Simulation summary

[r2SCAN meta-GGA] PmMg2 in #227: volume per atom = 26.8 Å3/atom
[r2SCAN meta-GGA] RhSbP in #14: volume per atom = 18.5 Å3/atom
[r2SCAN meta-GGA] WB4 in P63/mmc, (10-10) surface: γ_surf = 2.97 J m-2
[HSE (33% exact exchange) defect and phase energies in mass action] ZnTe doped to 10^19.43 cm⁻³ with arsenic, grown at 1000 °C in 10^0 bar of hydrogen with the anion chemical potential a fraction 0.3 of the way from the anion-poor to the anion-rich limit, and subsequently annealed at 700 °C: chemical potential excess over saturation = -0.129 eV